Simulation summary

An O vacancy with added F (charge +1; 2.1 Å into the amorphous SiO2 from the interface; nearest its centre are F at 0.0 Å, Si at 1.6 Å and O at 2.6 Å) in a stack of amorphous SiO2 on amorphous InGaZnO4 was studied in PBEsol on HSE06 geometries (remark: atoms' shifts narrowly missed their lab check; one small model of the interface; includes a wider rearrangement of the stack; atoms move off their sites), where its initial-state O 1s binding-energy shift caused by the defect (one atom 3.7 Å from the defect's centre) equals 0.21 eV, its initial-state In 3d binding-energy shift caused by the defect (one atom 3.8 Å from the defect's centre) equals 0.80 eV and its initial-state Si 2p binding-energy shift caused by the defect (one atom 4.0 Å from the defect's centre) equals 0.10 eV.

An O vacancy with added Cl (charge +1; 5.2 Å into the amorphous Al2O3 from the interface; nearest its centre are Cl at 0.0 Å, Al at 2.3 Å and Al at 2.3 Å) in a stack of non-crystalline Al2O3 layer over a non-crystalline InGaZnO4 underlayer was studied in PBEsol on HSE06 geometries (remark: atoms' shifts narrowly missed their lab check; one small model of the interface), where its initial-state O 1s binding-energy shift caused by the defect (mean over 2 atoms 3.2 Å from the defect's centre, the higher in value of 2 sorts there) equals 0.41 eV and its initial-state Al 2p binding-energy shift caused by the defect (mean over 2 atoms 3.3 Å from the defect's centre) equals 0.43 eV.

Interstitial H (charge +1; 3.8 Å into the amorphous SiO2 from the interface at the Si face (0001) of 4H-SiC; nearest its centre are H at 0.0 Å, O at 1.0 Å and H at 2.0 Å) in a stack of SiO2 on the {0001} faces of 4H-SiC was studied in PBEsol on HSE06 geometries (remark: atoms' shifts narrowly missed their lab check; one small model of the interface; a bond of the stack has broken), where its initial-state O 1s binding-energy shift caused by the defect (one atom 2.9 Å from the defect's centre) equals 0.77 eV, its initial-state Si 2p binding-energy shift caused by the defect (one atom 3.0 Å from the defect's centre) equals 0.62 eV, its initial-state O 1s binding-energy shift caused by the defect (one atom 3.2 Å from the defect's centre) equals 0.51 eV, its initial-state Si 2p binding-energy shift caused by the defect (one atom 3.3 Å from the defect's centre, the lower in value of 2 sorts there) equals 0.67 eV, its initial-state Si 2p binding-energy shift caused by the defect (one atom 3.3 Å from the defect's centre, the higher in value of 2 sorts there) equals 1.00 eV and its initial-state O 1s binding-energy shift caused by the defect (mean over 2 atoms 3.4 Å from the defect's centre) equals 0.56 eV.

Within PBEsol on HSE06 geometries, an O vacancy (charge +2; 5.2 Å into the amorphous Al2O3 from the interface; nearest its centre are Al at 2.2 Å, Al at 2.2 Å and O at 2.3 Å) in a stack of non-crystalline Al2O3 layer over a non-crystalline InGa3Zn2O8 underlayer (remark: atoms' shifts narrowly missed their lab check; one small model of the interface) is found to have an initial-state O 1s binding-energy shift caused by the defect (one atom 3.2 Å from the defect's centre) of 0.51 eV, an initial-state O 1s binding-energy shift caused by the defect (one atom 3.3 Å from the defect's centre) of 0.15 eV, an initial-state Al 2p binding-energy shift caused by the defect (one atom 3.4 Å from the defect's centre) of 0.55 eV, an initial-state Al 2p binding-energy shift caused by the defect (one atom 3.8 Å from the defect's centre, the lower in value of 2 sorts there) of 0.49 eV and an initial-state Al 2p binding-energy shift caused by the defect (one atom 3.8 Å from the defect's centre, the higher in value of 2 sorts there) of 0.58 eV.